DFT results

Calculations on Zn/Ti co-doped zinc-blende AlN (16.7% Zn and 16.7% Ti, as fractions of cation sites) (stress-free, one quasi-random Al32Zn8Ti8N48 cell) with HSE06 on r²SCAN+rVV10 geometries (remark: not checked against measurements) yield a VBM position with the wurtzite VBM as zero, anion-aligned of -0.32 eV and a CBO with respect to the wurtzite phase (anion-aligned, positive if higher than in wurtzite) of -0.05 eV. Calculations on AlN:Yb (16.7 cat%), layered hexagonal structure with the layers fixed flat (stress-free, one quasi-random Al40Yb8N48 cell) with HSE06 on r²SCAN+rVV10 geometries (remark: not checked against measurements; 4f levels left out) yield a VBM position with the wurtzite VBM as zero, anion-aligned of 1.31 eV and a CBO with respect to the wurtzite phase (anion-aligned, positive if higher than in wurtzite) of -0.02 eV. Calculations on cubic rocksalt (B1) AlN with 16.7% indium substitution on the cation sublattice (stress-free, one quasi-random Al40In8N48 cell) with HSE06 on r²SCAN+rVV10 geometries (remark: not checked against measurements) yield a VBM position with the wurtzite VBM as zero, anion-aligned of 0.47 eV and a CBO with respect to the wurtzite phase (anion-aligned, positive if higher than in wurtzite) of 1.34 eV. With HSE06 on r²SCAN+rVV10 geometries, we obtain for rock salt GaN with Sc on 41.7% of the cation sites (stress-free, one quasi-random Ga28Sc20N48 cell) (remark: not checked against measurements) a VBM position with the wurtzite VBM as zero, anion-aligned of 0.72 eV and a CBO with respect to the wurtzite phase (anion-aligned, positive if higher than in wurtzite) of -0.49 eV. With HSE06 on r²SCAN+rVV10 geometries, we obtain for cubic rocksalt (B1) Ga0.75Sc0.25N with 8.33% aluminum substitution on the cation sublattice (stress-free, one quasi-random Ga32Sc12Al4N48 cell) (remark: not checked against measurements) a VBM position with the wurtzite VBM as zero, anion-aligned of 0.56 eV and a CBO with respect to the wurtzite phase (anion-aligned, positive if higher than in wurtzite) of -0.40 eV. Calculations on rock salt Al0.75Sc0.25N with Zr on 12.5% of the cation sites and compensating vacancies on 4.17% of the cation sites (stress-free, one quasi-random Al28Sc12Zr6N48 cell) with HSE06 on r²SCAN+rVV10 geometries (remark: not checked against measurements) yield a VBM position with the wurtzite VBM as zero, anion-aligned of 0.41 eV and a CBO with respect to the wurtzite phase (anion-aligned, positive if higher than in wurtzite) of -1.65 eV. Calculations on co-substituted layered hexagonal Al0.67Sc0.33N (no buckling allowed) with Be at a cation fraction of 8.33% and O at an anion fraction of 8.33% (stress-free, one quasi-random Al28Sc16Be4N44O4 cell) with HSE06 on r²SCAN+rVV10 geometries (remark: not checked against measurements) yield a VBM position with the wurtzite VBM as zero, anion-aligned of 1.02 eV and a CBO with respect to the wurtzite phase (anion-aligned, positive if higher than in wurtzite) of -0.39 eV. Calculations on ZnO:Mg (4.17 cat%), layered hexagonal structure with the layers fixed flat (stress-free, one quasi-random Zn46Mg2O48 cell) with HSE06 on r²SCAN+rVV10 geometries (remark: not checked against measurements) yield a VBM position with the wurtzite VBM as zero, anion-aligned of -0.08 eV and a CBO with respect to the wurtzite phase (anion-aligned, positive if higher than in wurtzite) of 0.05 eV.